Computed values

Within r2SCAN, hexagonal TiCoSi (P$\bar{6}$2m) (+2.4% uniaxial strain along [11-20], other dimensions held) is found to have a calculated E$_g$ of 0.00 eV. wurtzite magnesium monosulfide (P6$_3$mc) was studied in HSE06, where its calculated E$_g$ equals 4.57 eV. Within HSE12s, L10 FePt (P4/mmm) (+3% uniaxial strain along [100]) is found to have a calculated E$_g$ of 0.00 eV. Within HSE06, orthorhombic scandium monogermanide (ScGe) (Cmcm) (+1.5% shear strain between [001] and [100]) is found to have a calculated E$_g$ of 0.00 eV. trigonal Mg$_2$Al$_2$Te$_4$Se (P$\bar{3}$m1) was studied in rVV10, where its calculated E$_g$ equals 0.69 eV. hexagonal LaIrCu (P$\bar{6}$m2) was studied in HSE06, where its calculated E$_g$ equals 0.00 eV. tetragonal Zr$_6$WPt (I4/mmm) (-1.6% uniaxial strain along [110]) was studied in HSE06, where its calculated E$_g$ equals 0.00 eV. rhombohedral ordered W$_{0.5}$Mo$_{0.5}$O$_3$ (R3m) (+1% uniaxial strain along [0001]) was studied in AM05, where its calculated E$_g$ equals 1.85 eV. Within v2-sregTM, rhombohedral Cs$_3$Au$_3$P$_2$ (R$\bar{3}$m) is found to have a calculated E$_g$ of 1.24 eV. orthorhombic SrCaPt$_2$Ga$_4$ (Amm2) was studied in HSE06, where its calculated E$_g$ equals 0.00 eV. triclinic BeZnGe$_2$P$_2$As$_2$ (P1) was studied in r²SCAN+SOC, where its calculated E$_g$ equals 1.13 eV. Within HISS, Rb2PbCd2Te4 (C2/m) (on the lattice of Rb2PbCd2Se4) is found to have a calculated E$_g$ of 1.82 eV. monoclinic SrVP$_2$O$_8$ (C2/m) was studied in r²SCAN+D3(BJ)-ATM, where its calculated E$_g$ equals 0.68 eV. Within WC, tetragonal Cs$_2$ZnF$_5$ (P4/mmm) (-2% biaxial strain in the (001) plane) is found to have a calculated E$_g$ of 0.00 eV. Within PBEsol+D3(BJ), trigonal CaSnSeO$_6$ (P312) is found to have a calculated E$_g$ of 1.73 eV. Within HSE06, Al2S3 (C2/m) is found to have a calculated E$_g$ of 2.66 eV. In the lab, Al2S3 (α, P61) shows a band gap of 4.1 eV (300 K). Within optB88-vdW, cubic TiNbMoCu (F$\bar{4}$3m) is found to have a calculated E$_g$ of 0.00 eV. rhombohedral CdAt$_2$ (R$\bar{3}$m) (at 0.5 GPa) was studied in optB88-vdW, where its calculated E$_g$ equals 1.27 eV. Within HSE06, cubic NbIrPb (F$\bar{4}$3m) (on the lattice of NbIrSn) is found to have a calculated E$_g$ of 1.44 eV. Within HISS, monoclinic Fr$_6$H$_2$BrCl$_3$ (Cm) (+1.5% biaxial strain in the (100) plane) is found to have a calculated E$_g$ of 3.97 eV. Within HSE06, tetragonal MgTl$_2$SiTe$_4$ (I$\bar{4}$2m) (+1.5% uniaxial strain along [100]) is found to have a calculated E$_g$ of 1.16 eV. Within r2SCAN, LaMg4Ge3 (P4/mmm) is found to have a calculated E$_g$ of 0.00 eV. tetragonal strontium orthogermanate (Sr$_2$GeO$_4$) (I4/mmm) was studied in HSEsol, where its calculated E$_g$ equals 4.44 eV. tetragonal BSi$_2$As (I$\bar{4}$2d) was studied in HSE06, where its calculated E$_g$ equals 0.64 eV. Within HSE06, monoclinic Sn$_2$ZrF$_8$ (C2/m) (+2.4% biaxial strain in the (001) plane) is found to have a calculated E$_g$ of 5.15 eV. Within LC-ωPBE, Na2ThAs2 (P-3m1) (+2.4% biaxial strain in the (11-20) plane) is found to have a calculated E$_g$ of 5.88 eV. Within SCAN, NaAlO2 (P63/mmc) (on the lattice of AgAlO2) is found to have a calculated E$_g$ of 2.21 eV. tetragonal Cu$_3$Al$_3$SiSe$_8$ (P$\bar{4}$) was studied in GW (G0W0 from r²SCAN), where its calculated E$_g$ equals 2.29 eV. Within r2SCAN, hexagonal PtAu (P6$_3$/mmc) is found to have a calculated E$_g$ of 0.00 eV. In experiments on Au0.5Pt0.5 (alloy), the band gap is 0 eV (metallic, no gap). Within PBEsol+DMFT, Co3Ga2Ge (Cmmm) (+2.4% shear strain between [100] and [001]) is found to have a calculated E$_g$ of 0.00 eV. Within HSE06, zinc-blende gallium monophosphide is found to have a calculated E$_g$ of 2.28 eV. As measured, GaP (F-43m) has a band gap of 2.3 eV (zincblende, 300 K). Within evGW0@PBEsol, tetragonal Sc$_2$InN$_3$ (I4/mmm) is found to have a calculated E$_g$ of 1.71 eV.